Compound	Space group	Functional	Average electron effective mass [m_0]
Zn8SeTe7	P-4m2	r²SCAN	0.12
KMg4Sb3	P4/mmm, No. 123	r2SCAN+SOC	0.40
LiH4WNS4	I-4	r2SCAN+D3(BJ)	0.90
CaMg2In2N4	Cm, No. 8	GGA-PBEsol	0.13
Ba2Pb3SnS6	C2	TASK	0.27
Mg2Zn4Se3S2Te	P1, No. 1	r2SCAN+SOC	0.17
KLaZr2O6	P4/mmm, No. 123	r²SCAN	0.60
RbCdLaF6	P312	r²SCAN	0.65
MgSc2Se2Te2	P1	GGA-PBEsol	1.35
Ca3TaN3	Cmcm	GGA-PBEsol	0.69
Sn5PbO8	P-1	r²SCAN	1.08
MgCdSi2Sb2P2	C2, No. 5	r²SCAN	0.22